PET-MAD-S 1.6 (machine-learned potential) predicts that SrMoPO₂ [#123] has an average volume per atom of 15.7 Å³ per atom.
hybrid DFT (HSE06) predicts that BaPt₃Cu₂ [#191] (-1.2% uniaxial strain along [0001]) has a calculated bandgap of 0.00 eV.
hybrid DFT (HSE06) gives SrCo₂O₃ [#65] (+3.38% shear strain between [001] and [010]) (remark: doubtful) a total magnetic moment per atom of 0.33 Bohr magnetons per atom.
HSE06+BSE gives BaSF6 [C2] a median ħω of optical transitions of 9.796 eV.
PBEsol+SOC gives MoRhCo₆ [#123] a total magnetic moment per atom of 0.74 Bohr magnetons per atom.
hybrid DFT (HSE06) gives ordered PbS₀.₂₅Se₀.₅Te₀.₂₅ [#22] (+1.5% biaxial strain in the (110) plane) an average volume per atom of 30.7 Å³ per atom.
HSE06+D3(BJ) predicts that HfPt₂S₃Se₃ [#156] has a calculated direct band gap of 1.541 eV.
rVV10 predicts that rhombohedral LaNiO₃ has an electronic density of states near the Fermi level (within about 0.2 eV) of 0.340 states/eV per atom.